We ran SevenNet-0 (machine-learned potential) on CuHg2GaS4 (#121) and found that its elastic tensor component C44 is 27.29 GPa, its Γ-point frequency of the computational cell's topmost phonon branch is 294.3 cm^-1, its ν_H is 0.351, its aggregate compressional wave velocity V_P is 3.751 km/s, its S-wave velocity of the polycrystalline material is 1.798 km/s and its Debye temperature from elastic wave velocities is 212.4 K.

When a free-standing 2D crystal of In2SeS (parallel bilayer, S-on-In stacking) is calculated with r²SCAN+D3(BJ) (remark: doubtful), the ionization potential (IP) is 5.96 eV.